First-principles data

| crystal | space group | system | functional | remark | result |
|---|---|---|---|---|---|
| RbGaGeCl6 | P312 | - | SCAN+rVV10 | - | heat of formation -1.39 eV per atom |
| Ba₂N₂Cl | C2/c, #15 | - | PET-OMAD-S (machine-learned potential) | without LO-TO splitting | highest-frequency Γ mode without LO–TO splitting 1311 cm-1 |
| MoAu₅ intermetallic | Cmmm, #65 | - | AM05 | not the ground state; doubtful: it includes the strain energy of another functional's geometry | heat of formation 0.29 eV per atom |
| MoRe₂S₄Se₂ | P6̄m2, #187 | - | PBEsol+DMFT | - | calculated band gap E_g 0.00 eV |
| magnesium mercury telluride MgHg₃Te₄ | Amm2, #38 | lattice parameters set to CdHg₃Te₄ values | LDA | - | calculated band gap E_g 0.00 eV |
| ruthenium platinum oxide RuPtO₄ | Cmmm, #65 | biaxial ε_∥ = +2.4%, (001) plane | PBEsol | - | N(E) within ~0.2 eV of E_F 0.623 states/eV per atom; E(ε) − E(0) 14.04 meV atom⁻¹; average in-plane normal stress (+ tensile, − compressive) 8.620 GPa |
| magnesium cadmium telluride MgCdTe₂ | R3m, #160 | -3% uniaxial deformation along [0001], cell otherwise fixed | r²SCAN0 | - | calculated band gap E_g 3.11 eV |
| HfSn2S3Se3 | P3m1 | - | r²SCAN+D3(BJ) | - | volume per atom 24.3 Å³/atom |
| Rb4CsH5 | R-3m | - | r2SCAN | - | low-frequency dielectric constant 7.8 |
| HfAsBi | P4/nmm | - | TPSS | doubtful: it includes the strain energy of another functional's geometry | heat of formation -0.24 eV per atom |
| manganese zinc cobalt selenide MnZn₂CoSe₄ | P4̄2m, #111 | +1.5% uniaxial deformation along [001], cell otherwise fixed | MACE-MPA-0 (machine-learned potential) | doubtful: it relaxed to a cell whose proportions differ from the given one's by over 8%; without LO-TO splitting | highest-frequency Γ mode without LO–TO splitting 198 cm-1 |
| HfRu2Ga | P4/mmm | - | PBEsol | - | orientationally averaged ρλ figure of merit 10.58 10⁻¹⁶ Ω m²; basal-plane ρλ 12.06 10⁻¹⁶ Ω m²; ρλ product along [001] 8.495 10⁻¹⁶ Ω m²; ν_H 0.314; isotropic aggregate V_P 5.219 km s⁻¹; v_t (polycrystal) 2.716 km s⁻¹ |
| Sc₂S₂Se | Immm, #71 | +1% strain applied along the [001] axis | r2SCAN | - | E(ε) − E(0) 0.421 meV atom⁻¹; uniaxial stress (tension positive) 0.697 GPa |
| gallium aluminum oxide Ga₂Al₃O₈ | C2/m, #12 | - | optPBE-vdW | - | heat of formation -2.61 eV per atom |
| V₄CrFe intermetallic | P4/mmm, #123 | - | PET-OMat-S (machine-learned potential) | without LO-TO splitting | highest-frequency Γ mode without LO–TO splitting 326 cm-1 |
| gray Se | - | biaxial ε_∥ = -0.8%, (112̄0) plane | r²SCAN+rVV10 | - | E(ε) − E(0) 0.671 meV atom⁻¹; average in-plane normal stress (+ tensile, − compressive) -0.467 GPa |